Computed values

In₂GaAlO₄ (P3̄m1)
functional: DFT (PBE)
cell parameter a: 2.984 Å
c lattice constant: 13.14 Å
density: 6.396 g/cm^3
average nearest-neighbor distance: 2.064 Å

ilmenite NiTiO3 (R-3), -2.4% biaxial strain in the (0001) plane
functional: DFT (PBE)
maximum local spin moment: 1.517 μB
elastic strain energy: 14.48 meV per atom
mean biaxial stress (tension positive): -9.240 GPa
measured: unstrained NiTiO3 (trigonal, R-3): ordered moment = 2.2 μB (for Ni, 4.2 K)

ZrPb₃S₈, ultrathin sheet
functional: HSE06 hybrid DFT
computed minimum direct energy gap: 1.082 eV

zinc dichloride (ZnCl₂), ultrathin sheet
functional: DFT (PBEsol)
E_vac − E_CBM: 3.10 eV